Computed values

Crystal; Symmetry; System; Functional; Remark; Result
Si(100)-p(2×2) (clean, buckled dimers); -; "surface Si atom (bonded to Si, and to 2 F and N of the adsorbate; 0.1 Å above the adsorbate-free surface's top heavy atom) beside reacted NF3 (split into N (on Si) and 3 × F (on Si)), coverage 0.85 per nm²"; r2SCAN+rVV10; other products may be lower; "silicon–silicon bond length 2.31 Å; minimum Si–F bond distance to the adsorbed species 1.58 Å; length of the longest silicon–fluorine bond to the adsorbed species 1.59 Å; silicon–nitrogen bond distance to the adsorbate 1.71 Å"
amorphous InGaZnO4; -; "Ga atom (neighbours O at 1.83, 1.85, 1.88 and 1.90 Å; nearest metal In at 3.02 Å; 4.47 Å from the defect) at an O vacancy (charge +1; the missing O was bonded to 2 In and 2 Ga; nearest metals In at 2.0 Å, Ga at 2.1 Å, Ga at 2.3 Å, In at 2.6 Å and Zn at 2.9 Å)"; r²SCAN; "not checked against measurements; a learned potential made the glass; it may ionize in a larger cell; this method's Ga and In couplings were 30 to 70% too small in two measured radicals; the isotropic part lacks core polarization; this form is never the stable one in HSE06"; "isotropic ⁶⁹Ga hyperfine interaction A_iso 167 MHz; ⁶⁹Ga hyperfine tensor principal component with the smallest absolute value 161 MHz; ⁶⁹Ga hyperfine coupling Ayy (intermediate-magnitude principal value) 162 MHz; ⁶⁹Ga hyperfine tensor eigenvalue of greatest magnitude 179 MHz"
vapor-phase Nb(OH) splitting into one niobium atom and OH; -; -; CCSD(T)//ωB97X-D3(BJ); not checked against measurements; bond dissociation energy (BDE) at 0 K 4.78 eV
CuAl2 intermetallic; I4/mcm; free-standing 0.75 nm thick (101) film, 12 atomic layers, both faces Al-terminated and cut 0.34 Å above the next Cu layer, 300 K, current along [1-1-1], by projection on atomic spheres; r²SCAN; -; "G_layer/G_total (ballistic, layer 1 from the top, Al) 5.6 %; G_layer/G_total (ballistic, layer 2 from the top, Cu) 14.4 %; G_layer/G_total (ballistic, layer 3 from the top, Al) 5.2 %; G_layer/G_total (ballistic, layer 4 from the top, Al) 5.3 %; G_layer/G_total (ballistic, layer 5 from the top, Cu) 14.1 %; G_layer/G_total (ballistic, layer 6 from the top, Al) 5.5 %"
loss of one H atom from adsorbed HCOOH to the Rh(111) surface, leaving HCOO* and H*, at a CO precoverage of 6.0 per nm²; -; 1.01 nm² cell; rev-vdW-DF2; not checked against measurements; reaction energy with each species adsorbed separately -0.39 eV
isolated neutral Fe–Fe atom pair; -; lowest electronic state found, spin-unrestricted; scalar-relativistic ωB97M-V; unlike r2SCAN's; "difference between the numbers of majority- and minority-spin electrons at 0.35 Å 0.00; difference between the numbers of majority- and minority-spin electrons at 1.3 Å 0.00; difference between the numbers of majority- and minority-spin electrons at 1.8 Å 8"
the gas-phase dissociative electron attachment e⁻ + CoCp(CNMe) → CoCp + CNMe⁻ (as loosely held pieces); -; CNMe: methyl isocyanide; PBE0-D3(BJ)//ωB97X-D3(BJ); not checked against measurements; thermochemical reaction threshold ΔE(0 K) 2.44 eV
bis(N,N'-diisopropylacetamidinato)magnesium adsorbed on hydroxylated α-Al2O3(0001), with 15.3 bridging OH per nm²; -; coverage 0.73 per nm², intact; r2SCAN+rVV10; -; "shortest Mg-O bond length between adsorbate and surface 2.16 Å; shortest donor-H-to-acceptor distance in O-H···N hydrogen bonds from the surface 2.09 Å; largest-magnitude change in Mg-N bond length on adsorption (signed) 0.217 Å; largest-magnitude change in C-N bond length on adsorption (signed) 0.023 Å; largest adsorption-induced change in C-C bond length -0.010 Å"
gaseous SeCl(SH); -; name: chloro(sulfanyl)selenium; binary-encounter-Bethe (BEB) theory on Hartree-Fock orbitals with an ωB97M-V threshold; not checked against measurements; "total electron impact ionisation cross-section at 10 eV 0.139 Å²; total electron impact ionisation cross-section at 12 eV 0.702 Å²; total electron impact ionisation cross-section at 15 eV 2.17 Å²; total electron impact ionisation cross-section at 20 eV 4.95 Å²; total electron impact ionisation cross-section at 30 eV 8.33 Å²; total electron impact ionisation cross-section at 50 eV 10.8 Å²"
(0001)-oriented β-Si3N4 with 6.0 NH2 and 6.0 NH surface species per nm²; -; band of the scissor of NH2 bonded to Si (3 modes per cell) at the reacting site before the step N-H* + Si(nPr)Cl3 → N-Si(nPr)Cl2* + HCl, 1.5 nm² cell; PBEsol; "not checked against measurements; rough, from few k-points"; IIR per cell (in-plane, x + y) 33 km/mol
a single Cu adatom on one layer of pseudomorphic W on Ru(0001); -; -; transition-state theory on r2SCAN+rVV10; "not checked against measurements; the added element's arrangement is assumed; only a scale, as the barrier is under 3 kT"; "hopping rate per path in the easiest direction at 100 °C 1.2e+11 s⁻¹; hopping rate per path in the easiest direction at 250 °C 2.7e+11 s⁻¹; hopping rate per path in the easiest direction at 400 °C 4.1e+11 s⁻¹"
S segregated to the coincidence interface between Mo(110) and Si-terminated 3C-SiC(111); -; one solute atom per 0.84 nm², matched at 6:5 surface cells, rotated by 19.5°, SiC strained by 2.3% and 0.2%; PBEsol; "the same calculation in r2SCAN missed its lab check; an idealized interface, with no sites tried inside the SiC"; Rice-Wang strengthening energy per solute atom (positive = strengthening, negative = embrittling), solute remaining on the Mo surface -2.49 eV
OH-terminated α-quartz SiO2(0001) with 9.7 OH nm⁻² as geminal silanols; -; "N atom (in C12H31N4W; bonded to H, 2 C and W; donating an H bond to O) of reacted W(NtBu)2(NMe2)2 (turned into C12H31N4W (with H from the slab, on O)), coverage 0.70 per nm²"; r2SCAN on r2SCAN+rVV10 geometries; other products may be lower; "Q_Bader of N (ground state) -1.22 e; q_Bader(N) with the core hole (hole charge included) -1.24 e; Bader electron gain ΔN of the adsorbate in response to core ionization (overestimates the transferred charge) 0.08"
indium zinc oxide (amorphous, 1 In per 3 Zn); -; "O atom (bonded to 4 Zn; 3.08 Å from the defect) at interstitial H (charge -1; as a hydroxyl; nearest metals Zn at 2.3 Å, Zn at 2.4 Å, In at 2.7 Å, Zn at 2.7 Å and Zn at 2.8 Å)"; r²SCAN; "not checked against measurements; a learned potential made the glass; it may ionize in a larger cell; metals trap two of the electrons, and in HSE06 such forms are almost never as stable as charge +1; without the cell's charged background, about 0.2 eV higher per unit of positive charge; with the core hole its sign may differ"; "initial-state ΔBE(O 1s) vs. the O mean in the defect-free film -0.60 eV; change in the atom's initial-state O 1s binding energy on introducing the defect -0.53 eV"
gaseous SiCl4; -; name: silicon tetrachloride; ωB97X-D3(BJ); -; "Hirshfeld atomic charge of Si 0.34 e; Hirshfeld atomic charge of each Cl -0.09 e"
native copper oxide modeled as Cu2O(100) with 5.6 bridging OH nm⁻²; -; "reaction C4H12NSi* + H2O → C4H13NOSi + H* at a full inhibitor layer of bis(dimethylamino)dimethylsilane (bound by SiMe2(NMe2)2 + H* → SiC4H12N* + C2H7N; 1.4 per nm²), 1.43 nm² cell, gas at 10 Pa"; transition-state theory on HSE06-D3(BJ)//r2SCAN+rVV10; "r2SCAN+rVV10 missed its lab check on layers' densities and losses; with estimated vibrations"; log10 k_fwd (k_fwd in s⁻¹, adsorbed reactant) at 250 °C -5.1